{"formula": "amorphous InGaZnO4", "case": "O atom (neighbours Ga at 1.85 Å (which has 4 O), In at 2.12 Å (5 O), In at 2.15 Å (5 O); 3.6 Å from the defect) at an O vacancy (charge 0; the missing O was bonded to 3 In and 1 Ga; nearest metals Ga at 1.4 Å, In at 1.9 Å, In at 2.2 Å, In at 2.6 Å and Ga at 3.4 Å), 1 eV broadening, energy scale calibrated to ZnO's measured peak", "xc": "r2SCAN with half a core hole", "remark": "not checked against measurements; a learned potential made the glass", "peak absorption cross section at the oxygen K edge (1st peak out of 3) [Mb]": 1.01, "peak absorption cross section at the oxygen K edge (2nd peak out of 3) [Mb]": 1.08, "absolute height of the 3rd of 3 oxygen K-edge absorption peaks [Mb]": 0.46}